First-principles data

gaseous TiF2Cl2, name: dichlorodifluorotitanium / binary-encounter-Bethe (BEB) theory on G0W0 levels//ωB97X-D3(BJ) (remark: not checked against measurements) / total electron ionization cross section at 15 eV 0.832 Å² / total electron ionization cross section at 20 eV 3.37 Å² / total electron ionization cross section at 30 eV 7.19 Å² / total electron ionization cross section at 50 eV 10.6 Å² / total electron ionization cross section at 70 eV 11.6 Å² / total electron ionization cross section at 100 eV 11.6 Å²
gaseous TaF5(NCMe), name: (acetonitrile)pentafluorotantalum / binary-encounter-Bethe (BEB) theory on G0W0 levels//ωB97X-D3(BJ) (remark: not checked against measurements) / total electron ionization cross section at 15 eV 0.198 Å² / total electron ionization cross section at 20 eV 2.72 Å² / total electron ionization cross section at 30 eV 7.66 Å² / total electron ionization cross section at 50 eV 12.8 Å² / total electron ionization cross section at 70 eV 14.9 Å² / total electron ionization cross section at 100 eV 15.7 Å²
gaseous SiF3O, name: trifluorosiloxy radical / binary-encounter-Bethe (BEB) theory on G0W0 levels//ωB97X-D3(BJ) (remark: not checked against measurements) / total electron ionization cross section at 15 eV 0.0244 Å² / total electron ionization cross section at 20 eV 0.703 Å² / total electron ionization cross section at 30 eV 2.82 Å² / total electron ionization cross section at 50 eV 5.22 Å² / total electron ionization cross section at 70 eV 6.26 Å² / total electron ionization cross section at 100 eV 6.76 Å²
gaseous CF3COOH, name: trifluoroacetic acid / binary-encounter-Bethe (BEB) theory on G0W0 levels//ωB97X-D3(BJ) (remark: not checked against measurements) / total electron ionization cross section at 15 eV 0.211 Å² / total electron ionization cross section at 20 eV 1.34 Å² / total electron ionization cross section at 30 eV 4.20 Å² / total electron ionization cross section at 50 eV 7.53 Å² / total electron ionization cross section at 70 eV 8.95 Å² / total electron ionization cross section at 100 eV 9.59 Å²
gaseous (CF3)2CHOH, name: hexafluoroisopropanol / binary-encounter-Bethe (BEB) theory on G0W0 levels//ωB97X-D3(BJ) (remark: not checked against measurements) / total electron ionization cross section at 15 eV 0.158 Å² / total electron ionization cross section at 20 eV 1.56 Å² / total electron ionization cross section at 30 eV 5.54 Å² / total electron ionization cross section at 50 eV 10.3 Å² / total electron ionization cross section at 70 eV 12.4 Å² / total electron ionization cross section at 100 eV 13.4 Å²
gaseous RhF4, name: rhodium tetrafluoride / binary-encounter-Bethe (BEB) theory on G0W0 levels//ωB97X-D3(BJ) (remark: not checked against measurements) / total electron ionization cross section at 15 eV 0.112 Å² / total electron ionization cross section at 20 eV 1.47 Å² / total electron ionization cross section at 30 eV 4.35 Å² / total electron ionization cross section at 50 eV 7.39 Å² / total electron ionization cross section at 70 eV 8.67 Å² / total electron ionization cross section at 100 eV 9.31 Å²
gaseous IrF6, name: iridium hexafluoride / binary-encounter-Bethe (BEB) theory on G0W0 levels//ωB97X-D3(BJ) (remark: not checked against measurements) / total electron ionization cross section at 15 eV 0.0522 Å² / total electron ionization cross section at 20 eV 1.36 Å² / total electron ionization cross section at 30 eV 4.91 Å² / total electron ionization cross section at 50 eV 8.85 Å² / total electron ionization cross section at 70 eV 10.6 Å² / total electron ionization cross section at 100 eV 11.5 Å²
gaseous HfF4(NCMe), name: (acetonitrile)tetrafluorohafnium / binary-encounter-Bethe (BEB) theory on G0W0 levels//ωB97X-D3(BJ) (remark: not checked against measurements) / total electron ionization cross section at 15 eV 0.255 Å² / total electron ionization cross section at 20 eV 2.77 Å² / total electron ionization cross section at 30 eV 7.27 Å² / total electron ionization cross section at 50 eV 11.9 Å² / total electron ionization cross section at 70 eV 13.7 Å² / total electron ionization cross section at 100 eV 14.4 Å²
gaseous Si(OH)4, name: tetrahydroxysilane / binary-encounter-Bethe (BEB) theory on G0W0 levels//ωB97X-D3(BJ) (remark: not checked against measurements) / total electron ionization cross section at 15 eV 0.618 Å² / total electron ionization cross section at 20 eV 2.50 Å² / total electron ionization cross section at 30 eV 5.74 Å² / total electron ionization cross section at 50 eV 8.96 Å² / total electron ionization cross section at 70 eV 10.1 Å² / total electron ionization cross section at 100 eV 10.3 Å²
gaseous ClO3, name: chlorine trioxide / binary-encounter-Bethe (BEB) theory on G0W0 levels//ωB97X-D3(BJ) (remark: not checked against measurements) / total electron ionization cross section at 15 eV 0.245 Å² / total electron ionization cross section at 20 eV 1.30 Å² / total electron ionization cross section at 30 eV 3.44 Å² / total electron ionization cross section at 50 eV 5.70 Å² / total electron ionization cross section at 70 eV 6.57 Å² / total electron ionization cross section at 100 eV 6.86 Å²
gaseous NbOCl3, name: trichlorooxoniobium / binary-encounter-Bethe (BEB) theory on Hartree-Fock orbitals with an ωB97M-V threshold (remark: not checked against measurements) / total electron ionization cross section at 15 eV 0.854 Å²